Within GGA-PBEsol, the (110) face of cubic HgTe in F-43m (d_slab = 7.0 Å) is found to have a surface energy of 0.2 J/m². monoclinic Y2La4O9 in C2/m was studied in GGA-PBE, where its formation energy equals -3.4 eV per atom. An O atom occupying a N lattice site (O_N) in rhombohedral SnMn3N in R-3m (site fraction 1/6) was studied in GGA-PBE, where its lattice constant a equals 5.582 Å, its lattice constant c equals 7.104 Å, its mean distance from the doped site to its 6 nearest neighbours equals 2.047 Å and its change in volume per atom equals 1.433 %. Within GGA-PBEsol, trigonal In2Fe9GeC3 in P-3m1 is found to have a net magnetic moment of 0.6 μB per atom. Within GGA-PBEsol, the (11-20) surface of HgZnS2 in R3m (5.9 Å film) is found to have an ionization potential of 5.8 eV. Within GGA-PBE, a Fe atom occupying a Co lattice site (Fe_Co) in orthorhombic Ni3CoO4 in Cmmm (site fraction 1/4) is found to have a density of states within about 0.4 eV of the Fermi level of 0.757 states/eV per atom, a spin polarisation near the Fermi level of -53.51 %, a net spin moment of the cell of 36.09 μB and a largest spin moment on one atom of 3.663 μB. Within GGA-PBE, Mn substituting for Ni (next to 3 Ag, 1 Cu, 6 Ni and 4 Sn) in Ni4AgCuSn2 in R-3m (6.25% Mn) is found to have a density of states within about 0.4 eV of the Fermi level of 0.587 states/eV per atom, a spin polarisation near the Fermi level of -7.78 %, a net spin moment of the cell of 3.67 μB and a largest spin moment on one atom of 3.439 μB. Within GGA-PBE, the (001) surface of NiAl2 in Immm (12.0 Å film) is found to have a surface energy of 1.6 J/m².